Computed values

r²SCAN predicts that SnGeO4 [F-43m] has a density of 2.878 g/cm³, a mean distance to the nearest neighbour of 1.754 Å, a lattice constant a of 8.384 Å and a mean distance from the Sn site to its 4 nearest neighbours of 1.908 Å.

PBEsol predicts that cubic sodium hydride (NaH) [Fm-3m] (-0.5% (001) biaxial strain) has a density of 1.457 g/cm³, a mean distance to the nearest neighbour of 2.385 Å, a shortest distance from H to its first shell of neighbours of 2.385 Å, a longest distance from H to its first shell of neighbours of 2.404 Å and a strain normal to the (001) plane of 0.259 %. In the lab, unstrained NaH (rock-salt, Fm-3m) shows a density of 1.36 g/cm³.

r²SCAN+D3(BJ) predicts that monoclinic In3GaS4 [Pm] has a density of 4.499 g/cm³, a mean distance to the nearest neighbour of 2.442 Å, a lattice constant a of 6.581 Å, a lattice constant b of 3.788 Å, a lattice constant c of 8.325 Å and a β of the conventional cell of 105.3 °.

PBEsol predicts that monoclinic MgZnTe2 [Cm] has a density of 4.691 g/cm³, a mean distance to the nearest neighbour of 2.669 Å, a lattice constant a of 16.30 Å, a lattice constant b of 4.394 Å, a lattice constant c of 7.684 Å and a β of the conventional cell of 117.4 °.

PBEsol predicts that orthorhombic PtNi5Si3 [Amm2] (-2.4% (001) biaxial strain) has a density of 9.289 g/cm³, a mean distance to the nearest neighbour of 2.273 Å, a shortest distance from Pt to its first shell of neighbours of 2.330 Å and a strain normal to the (001) plane of 3.197 %.

r²SCAN predicts that cubic silver selenide (Ag2Se) [Fm-3m] has a density of 7.500 g/cm³, a mean distance to the nearest neighbour of 2.767 Å, a lattice constant a of 6.391 Å and a mean distance from the Ag site to its 4 nearest neighbours of 2.767 Å. As measured, Ag2Se (P212121) has a density of 8 g/cm³.

PBE predicts that monoclinic ScGa2BN4 [Pm] has a density of 4.856 g/cm³, a mean distance to the nearest neighbour of 1.797 Å, a lattice constant a of 4.879 Å, a lattice constant b of 3.131 Å, a lattice constant c of 5.623 Å and a β of the conventional cell of 90.06 °.

PBE predicts that CuZnTlSb2 [Pmmm] has a density of 7.401 g/cm³, a mean distance to the nearest neighbour of 2.776 Å, a lattice constant a of 3.344 Å, a lattice constant b of 3.661 Å, a lattice constant c of 10.57 Å and a mean distance from the Tl site to its 4 nearest neighbours of 3.413 Å.

PBEsol gives CsAg2SbTe4 [I-42m] a density of 5.654 g/cm³, a mean distance to the nearest neighbour of 2.879 Å, a lattice constant a of 7.527 Å, a lattice constant c of 10.17 Å and a mean distance from the Cs site to its 4 nearest neighbours of 3.589 Å.

PBEsol gives monoclinic In4BP3Sb2 [Cm] a density of 5.366 g/cm³, a mean distance to the nearest neighbour of 2.390 Å, a lattice constant a of 21.88 Å, a lattice constant b of 4.046 Å, a lattice constant c of 5.851 Å and a β of the conventional cell of 105.5 °.

PBEsol gives TlGeN2 [P63/mmc] a density of 7.759 g/cm³, a mean distance to the nearest neighbour of 1.908 Å, a lattice constant a of 3.576 Å, a lattice constant c of 11.79 Å and a mean distance from the Tl site to its 6 nearest neighbours of 2.387 Å.

r²SCAN gives cubic Ba2ZrTiO6 [Fm-3m] a density of 6.150 g/cm³, a mean distance to the nearest neighbour of 2.183 Å, a lattice constant a of 8.196 Å and a mean distance from the Ba site to its 12 nearest neighbours of 2.898 Å.

PBEsol gives cubic zirconium monotelluride (ZrTe) [F-43m] a density of 5.507 g/cm³, a mean distance to the nearest neighbour of 2.778 Å, a lattice constant a of 6.415 Å and a shortest distance from Zr to another atom of 2.778 Å.

r²SCAN+D3(BJ) gives hexagonal YAl2B3N6 [P-6m2] a density of 3.122 g/cm³, a mean distance to the nearest neighbour of 1.756 Å, a lattice constant a of 3.011 Å, a lattice constant c of 17.57 Å and a mean distance from the Y site to its 3 nearest neighbours of 1.738 Å.

r²SCAN predicts that rhombohedral yttrium scandate (YScO3) [R-3c] has a density of 4.822 g/cm³, a mean distance to the nearest neighbour of 2.106 Å, a lattice constant a of 5.647 Å, a lattice constant c of 13.61 Å and a shortest distance from Sc to another atom of 2.086 Å. In the lab, YScO3 (perovskite, Pnma) shows a density of 4.931 g/cm³ (from unit-cell volume).

PBE+D3(BJ) gives tetragonal niobium pentafluoride (NbF5) [I4/m] a density of 3.558 g/cm³, a mean distance to the nearest neighbour of 1.902 Å, a lattice constant a of 6.553 Å, a lattice constant c of 4.084 Å and a mean distance from the Nb site to its 6 nearest neighbours of 1.930 Å. When NbF5 (monoclinic, C2/m) is measured, the density is 3.54 g/cm³ (single crystal).